First-principles data

GLLB-SC predicts that BaZnO₂ (P3₁21) (+2% uniaxial strain along [0001]) has a calculated smallest direct gap of 4.703 eV. SCAN0 gives PdGa₂F₈ (C2/m) (at 1 GPa) a calculated smallest direct gap of 4.015 eV.